Computed values

Crystal	Symmetry	Method	Bulk modulus B [GPa]
Mn3FeGe2	#72	r2SCAN	94
Mg3Ga2Se6	#146	r2SCAN	36